Simulation summary

(001) cubic RhO₂ surface [Pa-3, cubic], 14.4 Å thin film by SevenNet-l3i5 (machine-learned potential) → surface formation energy 1.6 J m-2
(110) cubic ZrPd₂In surface [Fm-3m, cubic], 4.6 Å thin film by r²SCAN → surface formation energy 1.4 J m-2
(11-20) trigonal NaAg₂TlSe₂ surface [P-3m1, trigonal], 6.7 Å thin film by WC (remark: doubtful: it includes the strain energy of another functional's geometry) → surface formation energy 0.5 J m-2
Nb7Mn6 [R-3m], (10-11) surface, 12.6 Å film by r2SCAN+rVV10 (remark: doubtful: it includes the strain energy of another functional's geometry) → surface formation energy 2.6 J m-2
KLi2LuSb2 [P-3m1], (11-20) surface, 4.6 Å film by PET-OMAD-S (machine-learned potential) → surface formation energy 0.5 J m-2
(110) tetragonal YAgCu surface [I4mm, tetragonal], 7.5 Å thin film by PBEsol → surface formation energy 1.1 J m-2
(10-10) hexagonal YNb₂B₆ surface [P6/mmm, hexagonal], 18.8 Å thin film by HISS (remark: doubtful: it includes the strain energy of another functional's geometry) → surface formation energy 4.1 J m-2
Mg2Sc2Zr [I4/mmm], (001) surface, 11.0 Å film by r²SCAN → surface formation energy 0.8 J m-2